crystal; space group; system; theory; remark; result
RuRh; R-3m; (11-20) surface, 6.7 Å film; DFT-PBEsol; -; mean density of states in a window of roughly ±0.2 eV centred on EF 1.506 states/eV per atom
MoGeSi; I4mm; (110) surface plane, slab thickness = 9.2 Å; DFT-PBEsol; -; mean density of states in a window of roughly ±0.2 eV centred on EF 0.548 states/eV per atom
body-centered cubic Mo; -; (110) surface plane, slab thickness = 8.9 Å; PW91; -; mean density of states in a window of roughly ±0.2 eV centred on EF 0.987 states/eV per atom
TaVN₂; Imm2; (100) surface plane, slab thickness = 5.7 Å; DFT-PBE; -; mean density of states in a window of roughly ±0.2 eV centred on EF 0.812 states/eV per atom
TiVO₄; Cmmm; -; DFT-PBEsol; -; "mean density of states in a window of roughly ±0.2 eV centred on EF 0.461 states/eV per atom; spin polarization ratio near the Fermi energy 97.40 %; maximum local spin moment 0.735 Bohr magnetons"
CoAuSi2; Pmn21; (100) surface, 7.0 Å film; vdW-DF-cx; -; mean density of states in a window of roughly ±0.2 eV centred on EF 0.566 states/eV per atom
L12 Au3Ag; Pm-3m; -; DFT (r2SCAN); -; "mean density of states in a window of roughly ±0.2 eV centred on EF 0.260 states/eV per atom; average Fermi velocity 10.70 10⁵ m/s"
FeB-type TiSi; -; (001) surface plane, slab thickness = 9.9 Å; DFT (LDA); -; mean density of states in a window of roughly ±0.2 eV centred on EF 0.838 states/eV per atom
Li₃Al₂; R3̄m; (0001) surface plane, slab thickness = 18.8 Å; DFT-PBE; -; mean density of states in a window of roughly ±0.2 eV centred on EF 0.387 states/eV per atom
rutile WO2; P42/mnm; (100) surface, 5.0 Å film; DFT-PBE; -; mean density of states in a window of roughly ±0.2 eV centred on EF 0.547 states/eV per atom
B2 FeRh; Pm-3m; (110) surface, 6.3 Å film; RPBE; -; "mean density of states in a window of roughly ±0.2 eV centred on EF 0.761 states/eV per atom; spin polarization ratio near the Fermi energy -58.07 %; maximum local spin moment 3.287 Bohr magnetons"
L12 Pt₃Mn; -; (111) surface plane, slab thickness = 9.1 Å; WC; doubtful; mean density of states in a window of roughly ±0.2 eV centred on EF 1.003 states/eV per atom
rock-salt ScN; Fm3̄m; (001) surface plane, slab thickness = 17.9 Å; DFT-PBEsol; -; mean density of states in a window of roughly ±0.2 eV centred on EF 0.022 states/eV per atom
InSn; P4/mmm; -; DFT-PBE; -; "mean density of states in a window of roughly ±0.2 eV centred on EF 0.502 states/eV per atom; average Fermi velocity 10.85 10⁵ m/s"
1T'-TaTe₂; -; 2D sheet, thickness 1 layer; r²SCAN+D3(BJ); doubtful; mean density of states in a window of roughly ±0.2 eV centred on EF 0.460 states/eV per atom
antifluorite Ir₂P; -; (111) surface plane, slab thickness = 9.7 Å; DFT-PBE; -; mean density of states in a window of roughly ±0.2 eV centred on EF 0.345 states/eV per atom
PdNiAl₃; P3m1; (112̄0) surface plane, slab thickness = 4.1 Å; DFT (LDA); -; mean density of states in a window of roughly ±0.2 eV centred on EF 0.538 states/eV per atom
TiCd; P4/nmm; (100) surface plane, slab thickness = 10.0 Å; WC; -; mean density of states in a window of roughly ±0.2 eV centred on EF 0.981 states/eV per atom
ordered W₀.₅Mo₀.₅; Imma; -; DFT-PBE; -; "mean density of states in a window of roughly ±0.2 eV centred on EF 0.525 states/eV per atom; average Fermi velocity 7.105 10⁵ m/s"
NbCo₆Ge₆; P6/mmm; (101̄1) surface plane, slab thickness = 7.5 Å; DFT (r2SCAN); -; mean density of states in a window of roughly ±0.2 eV centred on EF 0.675 states/eV per atom
fluorite-type Al₂Cu; Fm3̄m; (110) surface plane, slab thickness = 4.1 Å; DFT-PBE; doubtful; mean density of states in a window of roughly ±0.2 eV centred on EF 0.497 states/eV per atom
IrNiGeSi; Pmc21; -; DFT (r2SCAN); -; mean density of states in a window of roughly ±0.2 eV centred on EF 0.297 states/eV per atom
ordered NbAs₀.₅P₀.₅; Imm2; -; DFT (LDA); -; "mean density of states in a window of roughly ±0.2 eV centred on EF 0.184 states/eV per atom; average Fermi velocity 3.066 10⁵ m/s"
MoVS₄; Pmma; 2D sheet, 3-layer; PBE+D3(BJ); -; mean density of states in a window of roughly ±0.2 eV centred on EF 0.534 states/eV per atom